{"compound": "W-for-Si substitution near the Si4O5N2/Si(001) interface", "system": "1.4 Å into the amorphous Si4O5N2 from interface 2, at a site bonded to 1 N + 3 O, Fermi level at the VBM of Si, against bcc W and Si", "method": "DFT-r2SCAN", "remark": "one site in one model; includes a wider rearrangement of the stack; its rebonding leaves an atom further out short of a bond; not checked against measurements", "formation energy, charge state -1 [eV]": 5.51, "formation energy, charge state -2 [eV]": 6.67}
{"compound": "bare θ-TaN(0001), ending in Ta", "system": "ordered monolayer of the thiol C8H18S (R-SH → RS* + ½ H2, R = octyl)", "method": "rev-vdW-DF2", "remark": "this kind of calculation missed its lab check", "optimal packing density among 3.84, 4.48 and 5.38 (lowest energy per molecule) [molecules/nm²]": 4.48}
{"compound": "low-density amorphous InGaZnO4 (5.24 g/cm³)", "system": "O atom (bonded to 2 In and 2 Ga; to 2 In and 1 Ga without the defect; 2.93 Å from the defect) at an O vacancy holding two H (charge 0; as two H on metals; the missing O was bonded to 1 In, 1 Ga and 1 Zn; nearest metals Ga at 1.7 Å, Zn at 2.0 Å, In at 2.6 Å, Zn at 3.0 Å and In at 3.6 Å)", "method": "DFT-r2SCAN", "remark": "not checked against measurements; a learned potential made the glass; includes a lasting rearrangement of the glass; with the core hole its sign may differ", "initial-state ΔBE(O 1s) vs. the O mean in the defect-free film [eV]": 0.48, "ΔEB(O 1s, initial state) with respect to the same site in the defect-free cell [eV]": 0.56}
{"compound": "hydroxylated α-Al2O3(0001) surface with 5.1 terminal and 5.1 bridging OH groups per nm²", "system": "band of the antisymmetric Al-O stretch of OH bonded to three Al (mixed with the bend of OH bonded to Al; motion of the slab's own bonds; 9 modes per cell), 1.4 nm² per periodic cell", "method": "DFT-PBEsol", "average length of the bonds undergoing the stretching vibration [Å]": 1.852}
{"compound": "monoclinic ZrO2", "space_group": "P21/c", "system": "F on O's site next to N on O's site, charge +1, spin 1/2, on the O site with 3 Zr at a mean 2.09 Å and the O site with 3 Zr at a mean 2.09 Å, about C1 symmetry, nucleus: F with 3 Zr at 2.17 to 2.35 Å, part of the defect, 2.6 Å from the atom with the most spin", "method": "DFT-HSE06", "remark": "this charge is never the stable one; in a test radical the isotropic part was over 25% off the all-electron value", "a_iso(¹⁹F) [MHz]": -7.38, "anisotropic ¹⁹F hyperfine constant b (A∥ = a + 2b) [MHz]": -2.59}
{"compound": "shorted FeCAP made of (001)-oriented Pca21 Hf0.5Zr0.5O2 and Mo(110) electrodes", "system": "8 cation layers thick, ordered cation sublattice, bcc Mo matched to the film's in-plane cell, single-domain model with abrupt interfaces, polarization taken relative to cubic fluorite, polarization pointing upward, one added O between cation layers 3 and 4 from the bottom, 1 O per 79 Å², neutral supercell, layer indices from the interface at the tail of P", "method": "r2SCAN+rVV10", "remark": "not checked against measurements", "DOS at the Fermi level in cation layer 7 [per eV per cation]": 0.0086, "DOS at the Fermi level in cation layer 8 [per eV per cation]": 0.17}
{"compound": "Al(CH3)3Cl(a) → Al(CH3)3(a) + Cl(a) on the W(110) facet", "method": "optB88-vdW//rev-vdW-DF2", "remark": "the same calculation in rev-vdW-DF2 missed its lab check; a bond is so stretched that an adsorbate may be little more than its pieces; only an estimate, as no saddle converged; further bonds break past the saddle", "activation barrier relative to the adsorbed reactant [eV]": 0.23}
{"compound": "gallium nitride", "system": "tungsten interstitial, charge +1, spin 1/2, about Cs symmetry, nucleus: Ga with 4 N at 1.93 to 1.95 Å, 4.96 Å from the atom with the most spin, mean of 2 alike", "method": "DD-PBE0 on HSE06 geometries", "⁶⁹Ga quadrupolar coupling constant CQ [MHz]": -6.72, "∫(ρ↑ − ρ↓) dV over the atom's Voronoi cell [electrons]": 0.002}